Calculated properties

* PbAg (space group Pm-3m, cubic), C(i)× defect, simulation box of 32 atoms: PBE average DOS within approximately ±0.4 eV of the Fermi level 0.410 states/eV per atom
* Sn2PbCdSeTe3 (space group Pmmm): PW91 average DOS within approximately ±0.4 eV of the Fermi level 0.137 states/eV per atom
* VMoSe4 (space group P-6m2, hexagonal), Cr(Mo) defect, substituted fraction x = 1/4: LDA average DOS within approximately ±0.4 eV of the Fermi level 0.349 states/eV per atom, electron spin polarization in an energy window around EF -14.63 %, total spin moment per cell 3.047 μB, maximum local spin moment 0.908 μB
* Ge2SiC (space group Cm), Ga substituting for Ge (next to 3 C and 1 Ge), 12.5% Ga: PBE average DOS within approximately ±0.4 eV of the Fermi level 0.145 states/eV per atom
* ordered In0.5Ga0.5As0.5Sb0.5 (space group P3m1, trigonal), Ti(In) defect (next to 1 As and 3 Sb), substituted fraction x = 1/8: PBE average DOS within approximately ±0.4 eV of the Fermi level 0.148 states/eV per atom, electron spin polarization in an energy window around EF 42.34 %, total spin moment per cell 0.724 μB, maximum local spin moment 0.569 μB
* Co4Cu3 (space group P3m1), Ni substituting for Co (site 8 of 8), 12.5% Ni: PBE average DOS within approximately ±0.4 eV of the Fermi level 0.773 states/eV per atom, electron spin polarization in an energy window around EF -51.14 %, total spin moment per cell 11.32 μB, maximum local spin moment 1.598 μB
* NiAsSe3 (space group C2/m, monoclinic): r2SCAN+rVV10 average DOS within approximately ±0.4 eV of the Fermi level 0.527 states/eV per atom
* Ti2W2C3Si (space group P-3m1, trigonal), Nb(W) defect (6-fold site), 25% Nb-doped: r2SCAN average DOS within approximately ±0.4 eV of the Fermi level 0.360 states/eV per atom